[r2SCAN] InGaZnO4 in a low-density amorphous state at 5.53 g/cm³, O atom (bonded to 1 In, 1 Ga and 2 Zn; 2.87 Å from the defect) at an O vacancy (charge 0; the missing O was bonded to 1 Ga and 3 Zn; nearest metals Zn at 1.7 Å, Ga at 1.8 Å, Zn at 2.2 Å, Zn at 3.3 Å and Zn at 3.5 Å) (remark: not checked against measurements; a learned potential made the glass; with the core hole its sign may differ): ΔEB(O 1s, initial state) with respect to the pristine-film O average = -0.21 eV, O 1s binding energy shift in the initial-state approximation, relative to the same atom without the defect = -0.22 eV
[r2SCAN] amorphous In-Ga-O with In:Ga = 3:1, O atom (bonded to 1 In and 2 Ga; 2.27 Å from the defect) at interstitial H (charge -1; as H on metal; nearest metals Ga at 1.7 Å, In at 1.7 Å, Ga at 2.6 Å, In at 2.9 Å and In at 3.4 Å) (remark: not checked against measurements; a learned potential made the glass; usually not the lowest form at this charge; includes a lasting rearrangement of the glass; without the cell's charged background, about 0.2 eV higher per unit of positive charge; with the core hole its sign may differ): ΔEB(O 1s, initial state) with respect to the pristine-film O average = -0.33 eV, O 1s binding energy shift in the initial-state approximation, relative to the same atom without the defect = -0.43 eV